First-principles data

Within r²SCAN+rVV10, orthorhombic HfTaTiO6 in Imm2 is found to have a net magnetization of 0.1 μB/atom.
Within SCAN, monoclinic Co3Ni2Si10 in C2/m (+3% axial strain along [010] at fixed cross-section) is found to have a DOS within ~0.4 eV of EF of 0.221 states/eV per atom.
Within GGA-PBEsol, triclinic Ga5Al3N8 in P1 is found to have a configurational energy relative to the ordered Cm structure containing 50% unlike pairs of -1.128 meV per atom.
Within HSE, a sheet of antimony oxysulfide (uniaxially strained in-plane by +4.8%, normal to a shortest lattice vector) is found to have an ionisation energy of 5.9 eV.
zinc blende copper monochloride in F-43m (initial structure: zinc blende) was studied in r²SCAN (remark: doubtful: it includes the strain energy of another functional's geometry), where its ΔE relative to the WZ phase equals -0.90 meV per atom.
Within PBEsol+U, monoclinic Na2CoSnO4 in C2/m is found to have a maximum site-projected spin moment of 2.759 μ_B.
Within PET-MAD-S 1.6 (machine-learned potential), tetragonal Sc2PCl3 in P4/mmm (uniaxially strained by +3% along [110]) is found to have a mean atomic volume of 23 Å^3/atom.
tetragonal SnGeO4 in I41md ((001) biaxial strain, ε = +1.5%) was studied in GGA-PBEsol, where its mh* (harmonic average over directions) equals 1.399 m₀, its E_strain equals 4.009 meV per atom and its mean biaxial stress (tension positive) equals 4.214 GPa.
Within GGA-PBEsol, Cd5MgS2Se4 in P3m1 is found to have a mean atomic volume of 27 Å^3/atom.
Within GW (G0W0@PBE), tetragonal hafnium zirconate in P-4m2 is found to have a theoretical band gap of 5.8 eV.
LaPtInSi2 in Pmm2 (-1% uniaxial strain along [100]) was studied in PET-OMat-S (machine-learned potential), where its E_strain equals 0.566 meV per atom and its axial stress under uniaxial loading (tensile positive) equals -0.914 GPa.
Within PBE+D3(BJ), rhombohedral InSbTe3 in R3m is found to have a ρ of 6.680 g cm⁻³, a mean nearest-neighbour distance of 2.985 Å, a cell parameter a of 4.276 Å, a c lattice constant of 29.16 Å and an average In-site bond length (6 nearest neighbors) of 3.010 Å.
Within HSE03, a sheet of Cr4S3OBr4 (remark: doubtful: the step to a band edge, which was taken from another method's bands, may not hold here) is found to have an ionisation energy of 6.9 eV.
cubic Sr2HfZrO6 in Fm-3m was studied in HSE, where its theoretical minimum direct energy gap equals 5.117 eV.
Within r²SCAN, cubic La2NiTiS6 in Fm-3m is found to have a formation energy per atom of -1.6 eV atom⁻¹.
Within GGA-PBE, trigonal Sr3CdNb2O9 in P-3m1 is found to have a lowest zone-center optical phonon frequency (negative if imaginary) of -158.6 1/cm.
monoclinic SnGeSi6 in Pm was studied in HSE03 (remark: doubtful: the step to a band edge, which was taken from another method's bands, may not hold here), where its theoretical band gap equals 0.6 eV.
T′-neodymium copper oxide ([100], [001] shear strain component = +1.8%) was studied in GGA-PBE, where its net magnetization equals 0.8 μB/atom.
Within PBEsol+U, rhombohedral Mg2HfSiO6 in R3 is found to have an effective mass of electrons of 0.52 m₀.
Within WC, a sheet of CuCl2 (+3% uniaxial strain in its plane, at right angles to a shortest lattice vector) (remark: doubtful) is found to have a net magnetization of 0.0 μB/atom.
Within GGA-PBE, a sheet of InGaSe2 (ε_biax = +0.75% in plane) is found to have an E_strain of 0.872 meV per atom and an average in-plane stress (tensile positive) of 0.533 N/m.
Within GGA-PBEsol, tetragonal InNa2AgO2 in I4mm is found to have a formation energy per atom of -0.8 eV atom⁻¹.
monoclinic niobium oxydiiodide in C2 was studied in MACE-MPA-0+D3(BJ) (machine-learned potential), where its mean atomic volume equals 28 Å^3/atom.
rhombohedral PdAu in R-3m ((0001) biaxial strain, ε = +1%) was studied in r²SCAN (remark: doubtful), where its DOS within ~0.2 eV of EF equals 0.576 states/eV per atom.